First-principles data

compound	system	theory	remark	result
clean W(110) surface	bis(tert-butylimido)bis(dimethylamido)molybdenum adsorbed on a full inhibitor layer of pyridine (bound by pyridine → C5H4N* + ½ H2; 4.7 per nm²), 1.48 nm² slab cell, gas phase at 10 Pa	transition-state theory on r2SCAN+rVV10	not checked against measurements; with estimated vibrations	lg θ_eq for molecular adsorption at 250 °C, with no reactions considered -9.6
oxygen vacancy in 1:3:2 amorphous In-Ga-Zn oxide (In:Ga:Zn cation ratio)	N = 168 atoms, sample 6	DFT (r2SCAN)	a learned potential made the glass; not checked against measurements	⟨E⟩ over all locally relaxed O sites minus E of the most stable configuration found, charge state +2 1.84 eV; standard deviation of the energy over all O sites at charge +2, each only locally relaxed 0.88 eV